HSE06 run on α-aluminum(III) oxide (No. 167), substitutional Cl on the O site complexed with substitutional Ge on the Al site, +1 charge state, S = 1/2, symmetry close to C1 (remark: this charge is never the stable one) finished: net spin on all the Al atoms = 0.02 electrons, net spin on all the Cl atoms = 0.07 electrons, net spin on all the Ge atoms = 0.39 electrons, net spin on all the O atoms = 0.53 electrons
DD-r²SCAN run on hafnium zirconate (HfZrO₄) (No. 7), substitutional C on the O site complexed with substitutional Sr on the Hf site, ordered alloy, ground-state structure in each charge state (remark: its two charges lie on unlike sites or axes; not checked against measurements) finished: transition level above valence band (0/-1) = 3.54 eV, pressure coefficient of the transition level's height above the valence band (0/-1) = -7 meV/GPa, pressure coefficient of the transition level's depth below the conduction band (0/-1) = 21 meV/GPa
PBE0-D3(BJ)/SMD//B3LYP-D4 run on aqueous cleavage of the Si-O bond of Si(CH₂NH₂)(OH)₂-OSiH₃ (a cluster model of a low-k film or a silane's monolayer) by H₃PO₄, 1 M etchant, 3 more waters treated explicitly, associative channel (remark: this method missed its lab check; the change with temperature is unreliable) finished: log10 of the Eyring rate per bond in s⁻¹ (80 °C, 1 mol/L of etchant) = 4.9, log10 of the Eyring rate per bond in s⁻¹ (160 °C, 1 mol/L of etchant) = 6.2
HSE06 ΔSCF run on epitaxial Al₀.₂₅Ga₀.₇₅N constrained to the in-plane lattice of its GaN(0001) substrate, Ga atom (bonded to 3 N at 1.95 to 2.00 Å; 1.9 Å from the defect's centre; 4.1 Å into the GaN from the interface at the N face (000-1) of GaN) at an N vacancy (charge 0; spin moment 1 μB; 3.6 Å into the GaN from the interface at the N face (000-1) of GaN) in a stack (remark: atoms' shifts narrowly missed their lab check; one small model of the interface; the alloy is an ordered stand-in; the mean of any spin-split line; includes a move of the unpaired electrons, which photoemission may not show) finished: core-level Ga 2p binding-energy shift (relative to the mean line inside the GaN without the defect) = -0.24 eV
r2SCAN run on rhombohedral lanthanum aluminium oxide, substitutional N on the O site complexed with an Al vacancy, global-minimum configuration found for each charge state (remark: rough, as the host's stress is far from linear; not checked against measurements) finished: pressure coefficient of the transition level's height above the valence band (+2/+1) = -10 meV/GPa, pressure coefficient of the transition level's depth below the conduction band (+2/+1) = 4 meV/GPa
ωB97X-D3(BJ) run on product complex for the gas-phase ligand-exchange reaction TiF₄ + In(CH₃)₃ → Ti(CH₃)F₃ + In(CH₃)₂F, total electron spin 0 finished: In-F distance (bond that the reaction forms) = 2.17 Å, In-F Mayer bond order (bond that the reaction forms) = 0.29
r²SCAN-D4/SMD//B3LYP-D4 with no outer waters run on aqueous conversion of [Ce(HPO4)(H2PO4)(H2O)4] (distorted pentagonal bipyramidal, doublet, ligand bound by 3 phosphoryl O, protonated at phosphoryl O ×3) to [Ce(HPO4)(H2PO4)(H2O)6] (dodecahedral, doublet, ligand bound by 2 phosphoryl O, protonated at phosphoryl O ×3), balanced by liquid water; ligand, in any protonation state: phosphate (remark: not checked against measurements; Ce's f orbital was held fixed, which can move it by several kJ/mol) finished: standard Gibbs energy change at 25 °C = 14.8 kJ/mol
r²SCAN + T-matrix and Boltzmann transport run on zinc-blende aluminum monophosphide (No. 216), substitutional Fe on the Al site, neutral defect with 5 unpaired electrons, concentration 1 × 10²⁰ cm⁻³ (remark: this method missed its lab check; leaves out scattering by the defect's spin or reorientation) finished: mean phonon-defect scattering rate (1 THz) = 0.081 ns⁻¹, mean phonon-defect scattering rate (1.5 THz) = 0.49 ns⁻¹, mean phonon-defect scattering rate (2 THz) = 2.0 ns⁻¹, mean phonon-defect scattering rate (3 THz) = 37 ns⁻¹, mean phonon-defect scattering rate (4 THz) = 76 ns⁻¹, mean phonon-defect scattering rate (6 THz) = 60 ns⁻¹
r2SCAN run on a-In–Ga–Zn–O with cation ratio In:Ga:Zn = 1:4:1, O atom (of a hydroxyl; neighbours Zn at 1.92 Å (which has 3 O), Zn at 2.06 Å (4 O), Ga at 2.22 Å (6 O); H at 0.968 Å; 0.97 Å from the defect) at an O vacancy holding two H (charge +2; as one H on metal and a hydroxyl; the missing O was bonded to 1 In, 1 Ga and 2 Zn; nearest metals Zn at 1.9 Å, Zn at 2.0 Å, Ga at 2.2 Å, In at 2.4 Å and Ga at 3.5 Å) (remark: such values missed their lab check; a learned potential made the glass; the structure isn't a minimum in HSE06) finished: quadrupole coupling C_Q of ¹⁷O = -6.64 MHz, field-gradient asymmetry η = 0.62
DD-r²SCAN run on hexagonal La2O3 (P-3m1), Ge on La's site, net spin 0 μB at charge +1 and 1 μB at charge 0 (remark: one charge is never the lowest (negative U); the host also self-traps holes; such barriers missed their lab check, and real ones can be far lower) finished: classical capture barrier from the configuration-coordinate curves (hole capture at charge 0) = 1.07 eV
HSE06 run on wurtzite ZnO (P63mc), As on O's site, net spin 1 μB at charge +4 and 0 μB at charge +3 (remark: it has rearranged away from the named sites; one charge is never the lowest (negative U); the same atoms are lower as another defect; an unsure charge correction) finished: transition level above valence band (+4/+3) = 0.45 eV, transition level below conduction band (+4/+3) = 2.09 eV
HSE06 ΔSCF on r²SCAN+rVV10 geometries run on clean GaN(10-10) slab, surface Ga atom (bonded to 3 N, and to As of the adsorbate; 0.1 Å below the adsorbate-free surface's top heavy atom) beside intact adsorbed AsH3, areal coverage of 1.01 per square nanometer (remark: its lab check passed, but had no case like this; its calibration, in a metal, may not carry over) finished: core-level Ga 2p3/2 binding energy (from the vacuum level of the adsorbate-free surface, calibrated to one measured line) = 1121.97 eV
r²SCAN on HSE06 geometries run on disilicon dinitride oxide (Si₂N₂O) (No. 36), substitutional F on the O site complexed with substitutional P on the Si site, charge +1, spin 1/2, about C1 symmetry, nucleus: N with 1 P at 1.64 Å and 2 Si at 1.76 to 1.77 Å, 1.64 Å from the atom with the most spin (remark: in a test radical the isotropic part was over 25% off the all-electron value) finished: isotropic ¹⁴N hyperfine coupling a = 18.4 MHz, axial ¹⁴N hyperfine coupling b (A∥ = a + 2b) = 5.74 MHz
CCSD(T)//ωB97X-D3(BJ) run on gas-phase dissociative electron attachment e⁻ + SiPhF2 → SiPhF⁻ + F (remark: not checked against measurements) finished: thermochemical threshold energy at 0 K = 4.21 eV
HSE06-D3(BJ)//r²SCAN+rVV10 run on 4H-SiC(000-1), otherwise H-terminated, reaction SiF4(g) → SiF3* + F* (dissociative adsorption) at two neighbouring top atoms (bare C and bare C), periodic surface cell, 0.98 nm² (remark: not checked against measurements) finished: adsorption energy before reaction (negative if bound) = -0.36 eV, reaction energy (from the separated reactants to the product) = -2.10 eV
transition-state theory with Eckart tunneling on CCSD(T)//ωB97X-D3(BJ) run on SiBr₂Cl₂ + HCl → SiBrCl₃ + HBr (gas-phase protonolysis) (remark: the same calculation in ωB97M-V missed its lab check on rates; its basis overbinds saddles with such heavy atoms, so the barrier is probably too low) finished: log10 of the rate constant in cm³ molecule⁻¹ s⁻¹ (100 °C, high-pressure limit) = -37.8, log10 of the rate constant in cm³ molecule⁻¹ s⁻¹ (200 °C, high-pressure limit) = -32.5, log10 of the rate constant in cm³ molecule⁻¹ s⁻¹ (300 °C, high-pressure limit) = -29.1, log10 of the rate constant in cm³ molecule⁻¹ s⁻¹ (400 °C, high-pressure limit) = -26.7
HSE06 run on Si DB backed by three N atoms near the GaN(1-100)/Si₃N₄ interface, 4.5 Å into the a-Si₃N₄ from interface 1 (remark: one site in one model; a metastable level; this method missed its lab check) finished: vertical level above valence band of GaN (charge -1 to 0) = 2.09 eV, relaxation energy after the vertical transition (charge -1 to 0) = 1.12 eV, mass-weighted displacement ΔQ between the charge states (0/-1) = 1.9 amu^½ Å
r²SCAN+rVV10 run on hydroxylated m-HfO₂(-111) with 2.3 terminal and 2.3 bridging OH groups per nm², band of the symmetric Ru-C stretch of CH bonded to two C and Ru (mixed with the bend of OH bonded to Hf and Ru; one mode per cell) at the reacting site after the step O-H* + Ru(EtCp)(dmpd) → O-Ru(EtCp)* + Hdmpd (dmpd = 2,4-dimethylpentadienyl), supercell cross-section 1.3 nm² (remark: such values missed their lab check in r2SCAN+rVV10; the product may have lower forms) finished: harmonic wavenumber = 378 cm-1
RPBE + transition-state theory with a kT/h prefactor run on oxygen vacancy near the a-HfO₂/a-In₃GaZn₂O₈ interface, 2.0 Å into the amorphous In3GaZn2O8 from interface 2, total charge 0, reaction: the O vacancy + H2 → 2 H on its cations (remark: one path at one site in one model; only one step of a longer route, starting from an intermediate; not checked against measurements) finished: log10 of the zero-point-corrected forward rate per second (at 125 °C) = 4.4, log10 of the zero-point-corrected forward rate per second (at 400 °C) = 8.1, log10 of the zero-point-corrected reverse rate per second (at 125 °C) = 5.6, log10 of the zero-point-corrected reverse rate per second (at 400 °C) = 8.8
PBE0-D3(BJ) on r²SCAN+rVV10 geometries run on SiOₓ glass (x = 1.5, simulated as Si₄₄O₆₆), reaction Si-O + NH3 → Si-NH2 + H-O of one molecule with one Si-O bond, one site chosen for a low TS energy: bond length 1.64 Å, Si under attack bound to 3 O and 1 Si, departing O bound to 2 Si, ∠Si–O–Si = 141° (remark: barely checked against measurements; the glass is a bond-switching model; probably about 0.2 eV too low, to judge by coupled cluster on molecules) finished: transition-state energy (relative to the free gas and the empty glass) = 0.58 eV, activation barrier (from the molecule's lowest state beside the bond) = 1.07 eV
PBEsol run on single Au atom adsorbed on Pt(111) at a biaxial strain of −1.5% (remark: the same calculation in r2SCAN+rVV10 missed its lab check on metal adatoms) finished: adsorption energy from the free atom (negative if bound) = -3.117 eV
HSE06 on r²SCAN+rVV10 geometries run on Ga-doped polar orthorhombic ZrO₂ (Pca2₁) with Ga on 6.25% of cation sites and charge-compensating vacancies on 1.56% of O sites, εxx = εyy = +3% referred to the polar phase's (001) plane, this phase's own lowest-energy orientation, one SQS realization, Zr₃₀Ga₂O₆₃ (remark: not checked against measurements) finished: calculated band gap (counting any defect levels) = 5.08 eV
DD-r²SCAN run on zinc-blende indium monophosphide, substitutional Rh on the In site, global-minimum configuration found for each charge state (remark: the spin is unsure) finished: transition level above valence band (+1/0) = 0.53 eV, pressure coefficient of the transition level's height above the valence band (+1/0) = -3 meV/GPa, pressure coefficient of the transition level's depth below the conduction band (+1/0) = 91 meV/GPa
PBEsol run on nickel (Ni) (No. 225), freestanding (100) thin film (t = 0.52 nm), thickness of 3 atomic planes finished: relaxed interlayer spacing (layers 1 and 2 from the top) = 1.681 Å, relaxed interlayer spacing (layers 2 and 3 from the top) = 1.681 Å